| compound | space group | case | method | result | measured |
|---|---|---|---|---|---|
| tetragonal Ni2HfCaC2 | No. 115 | neutral hafnium monovacancy, 24-atom cell, from the pure elements | r2SCAN | formation energy E_f 5.67 eV | - |
| orthorhombic In3NPAs | No. 44 | - | r2SCAN | theoretical E_LUMO − E_HOMO 0.024 eV | - |
| (100) tetragonal Pb4InTe5 surface | No. 139 | 9.0 Å film | PBEsol | N(E) within ~0.2 eV of EF 0.119 states/eV per atom | - |
| cubic BiLi3 | - | neutral lithium monovacancy (next to 4 Bi and 4 Li), 32-atom cell | PBEsol | theoretical widest band gap in the vicinity of the Fermi level 0.416 eV; theoretical E_LUMO − E_HOMO 0.000 eV | undoped BiLi3 (Fm-3m): band gap 0.7 eV (thermal gap) |
| monoclinic HfBaGe2Cl | No. 9 | - | PBEsol | enthalpy of formation -0.84 eV per atom | - |
| bcc Fe | Im-3m | Ti substituting for Fe, 1 in 32 | PET-OMat-S (machine-learned potential) | energy of substitution -0.78 eV | - |
| (110) tetragonal Au2Ti surface | No. 139 | 4.8 Å film | PBEsol | theoretical band gap 0.00 eV | - |
| (11-20) hexagonal La2ZnP2Te surface | No. 187 | 6.9 Å film | PBE | γ_surf 0.62 J m-2 | - |